Simulation summary

According to GGA-PBEsol, In2BSb3 (#156) has a shear modulus (Hill average) of 20.55 GPa, a Young's modulus (Hill average) of 54.28 GPa, an elastic constant C11 of 70.15 GPa, an elastic constant C12 of 37.78 GPa, an elastic constant C13 of 33.42 GPa and an elastic constant C33 of 111.5 GPa.
According to SevenNet-0 (machine-learned potential), Ga4PAsSb2 (#38) has a shear modulus (Hill average) of 18.32 GPa, a Young's modulus (Hill average) of 48.73 GPa, a Poisson's ratio (Hill average) of 0.330, a Vickers hardness (empirical estimate) of 2.766 GPa, a longitudinal speed of sound in a polycrystal of 3.779 km/s and a transverse speed of sound in a polycrystal of 1.903 km/s.
According to MACE-MPA-0 (machine-learned potential), Sc4Pd3PtZn2 (#8) has a shear modulus (Hill average) of 27.26 GPa, a Young's modulus (Hill average) of 74.62 GPa, a highest zone-centre vibration of the computed cell of 234.5 cm⁻¹, an energy of mixing from Sc2Pd2Zn and Sc2Pt2Zn in the Immm structure of -5.18 meV/atom, a Poisson's ratio (Hill average) of 0.369 and a longitudinal speed of sound in a polycrystal of 4.200 km/s.
According to r²SCAN, SrRh3Ga2 (P6/mmm) has a shear modulus (Hill average) of 66.00 GPa, a Young's modulus (Hill average) of 170.0 GPa, an elastic constant C11 of 203.5 GPa, an elastic constant C12 of 68.34 GPa, an elastic constant C13 of 110.5 GPa and an elastic constant C33 of 234.6 GPa.